With r2SCAN, we obtain for intermetallic Pm3Er(30-31) (P6_3/mmc) a γ_surf of 0.94 J m⁻². Calculations on Sb2SiTe4 (R-3m) with HSE06 with spin-orbit coupling yield an E_inv (HSE06, negative for inverted bands) of -0.11 eV, a HSE06+SOC band gap of 0.00 eV and a topological gap (HSE06) of 0.00 eV. Calculations on Y10Sn3Te3 (yttrium tin telluride) (P-62m) with r2SCAN+rVV10, from the optical spectrum yield a Drude plasma frequency of 2.24 eV. With perturbation theory for the dielectric response (r2SCAN), we obtain for NdTeF (P4/nmm) a clamped-ion dielectric constant ε∞ for polaron modeling of 7.96. Calculations on Ca3O6Te (R-3) with HSE06 yield a calculated energy gap of 4.96 eV. Calculations on La3FeO6 (lanthanum iron oxide) (Cmc2_1) with r2SCAN+U yield a maximum local moment m_max of 3.74 Bohr magnetons, a saturation magnetisation μ_0M_s of 0.37 T and a min(E_non-FM) − EFM of 1 meV per magnetic atom. Calculations on RbGdW2O8 (rubidium gadolinium tungsten oxide) (C2/c) with r2SCAN+U, with HSE06's ε∞ yield a maximum zone-center phonon frequency with LO-TO splitting of 941 cm^-1. With r2SCAN, we obtain for Ti3CBi (Cmcm) a V/N of 16.2 A^3/atom. Calculations on intermetallic Y6MgNi2 (Immm) with r2SCAN, from the Fermi surface yield a directionally averaged Drude plasma energy of 1.58 eV. With r2SCAN, without spin-orbit coupling, averaged at 300 K, over all directions, we obtain for Mg2O8Te3 (C2/c) a direction-averaged hole mass of 1.73 mₑ. With HSE06, we obtain for Sr3CaO4 (Imm2) a calculated minimum direct energy gap of 4.07 eV. With r2SCAN+rVV10, for the best-conducting or the mean polarisation, we obtain for YSc2Te4 (yttrium scandium telluride) (C2/m) (remark: above a zero of ε1 at 0.67 eV that is too damped to count) a lowest plasmon energy for the electric field along the most conductive direction or averaged over directions of 15.94 eV. Calculations on CdCu2PbS3Se (Cm) with HSE06 yield a calculated energy gap of 0.00 eV. Calculations on Pt2InSb (platinum indium antimonide) (P-6m2) with r2SCAN+rVV10 yield a formation energy of -0.56 eV/atom. Calculations on pyrite-type Se2Zn(511) (Pa-3) with r2SCAN+rVV10 (remark: may be polar) yield a γ_surf of 0.52 J m⁻². Calculations on As2Ge2Se5 (P-3m1) with HSE06 with spin-orbit coupling where it matters yield an effective mass of electrons of 0.25 mₑ. Calculations on In2Mg2S4Se (P-3m1) with r2SCAN+rVV10 yield a lattice thermal conductivity κa at 300 K from r2SCAN BTE calculations of 9.03 W/(m·K), a component of the lattice thermal conductivity tensor along b at 300 K (DFT-r2SCAN, BTE) of 9.03 W/(m·K), a lattice thermal conductivity along [001] at 300 K obtained by solving the BTE with r2SCAN force constants of 1.59 W/(m·K), a phonon mean-free-path at a normalised accumulated thermal conductivity of 0.5 at 300 K (Peierls–Boltzmann equation, r²SCAN) of 42.7 nm, a κL (avg., isotopically pure, 300 K, r2SCAN-BTE) of 6.62 W/(m·K) and a τ_4ph⁻¹/τ_tot⁻¹ for heat-carrying modes (r2SCAN-BTE, T = 300 K) of 10.3 %. With r2SCAN, we obtain for intermetallic Pd4Au (Immm) a ρ of 13.37 g/cc, an energy relative to the most stable decomposition products of 13 meV/atom, a cohesive energy of the solid of 4.00 eV/atom and an electronic density of states at the Fermi level N(EF) of 1.26 per eV per atom. Calculations on the (130) surface of SrNi5As3 (Cmcm) (no spin) with r2SCAN yield a workfunction of 3.95 eV. With r2SCAN0, we obtain for Mg3HgTe4 (P-43m) (remark: without LO-TO splitting) a highest Γ-point phonon frequency of 272 cm^-1. Calculations on intermetallic PdIn4(001) (P4/nbm) with r2SCAN+rVV10 yield a workfunction of 3.84 eV. Calculations on MgHg3S4 (magnesium mercury sulfide) (I-42m) (temperature: 900, bands: hse06, carriers: holes, doping: 19) with phonons at Γ and the response to a field (r2SCAN+rVV10) yield an εs (AMSET input) of 16.3 and an effective polar optical phonon energy ħω_po of 21 meV. With r2SCAN+rVV10, we obtain for Y2Ge (yttrium germanide) (Cmcm) a magnetic moment per atom of 0.00 Bohr magnetons per atom. With r2SCAN, we obtain for MgHfN2 (magnesium hafnium nitride) (R-3m) a static relative permittivity of 42.9.